Computed values

formula  space group  method  remark  magnetic moment [μB per atom]
Bi1 Cl3 S3  P-3, trigonal  DFT (r2SCAN)  -  0.0
As12 Be1 Cd7 P4 Pb1 Si7  P1, triclinic  B3LYP  -  0.0
Sr24TcSi7O8  Pm  r²SCAN+rVV10  -  0.0
Ta3Ru8Sn5  C2/m  DFT (r2SCAN)  the magnetic order is undecided  0.0
Nd2ZnO4  P42/ncm  DFT (r2SCAN)  4f moments left out  0.0
ordered BeTe0.5Se0.5  Pna2_1, orthorhombic  r²SCAN+rVV10  -  0.0
Ni2 Pb1 V1  Pmm2, orthorhombic  DFT (r2SCAN)  -  0.0
F8 Ni1 Sn1  C2/m, monoclinic  r²SCAN+rVV10  -  0.0
B1 Ge11 Mn11 O36 Sc1  P1, triclinic  r²SCANh  the magnetic order is undecided  0.1
B2 Ir1 Pt1  Pmma, orthorhombic  DFT (r2SCAN)  -  0.0
Hf11Al3B16  P-6m2  DFT (r2SCAN)  -  0.0
Ba1 O1 Sn1  P4/nmm, tetragonal  r²SCAN+rVV10  -  0.0